Simulation summary

formula & method & d_reactant(P-S), leaving ligand [Å] & cumulative Wiberg-Mayer bond order of the leaving ligand to the remaining fragment & inverse compliance constant of the breaking bond [N/m] & QTAIM charge of the leaving ligand in the reactant [e] & D_e (frozen fragment geometries) [kJ/mol] \\
\hline
gas-phase reaction PCl2(SH) → PCl2 + SH & PBE0-D3(BJ) & 2.108 & 1.03 & 227 & -0.29 & 267 \\